Calculations on Co(acac)3 adsorbed on Si-terminated CoSi2(111) precovered with 4.0 Si per nm² (1.49 nm² cell, acac: acetylacetonate) with optB88-vdW//rev-vdW-DF2 (remark: the same calculation in rev-vdW-DF2 missed its lab check on clean surfaces) yield an Ead (negative = bound) of -1.58 eV and a change in adsorption energy relative to the clean surface (positive = weaker binding) of -0.50 eV.
With ωB97M-V//r2SCAN+rVV10, we obtain for ZrCl4 adsorbed on α-cristobalite SiO2(101) with 4.9 NH2 per nm² (coverage 0.61 per nm², intact) (remark: not checked against measurements; the surface is metastable, as it has a lower form) an energy of adsorption, negative when adsorption is favorable of -1.82 eV.